Crystal & Symmetry & Theory & Normalized volume derivative of the magnetic moment, (V/M)(dM/dV) & Bulk modulus (K) [GPa] \\
\hline
PdCr$_{2}$S$_{4}$ & Fd$\bar{3}$m & r2SCAN meta-GGA & 0.86 & 97.7 \\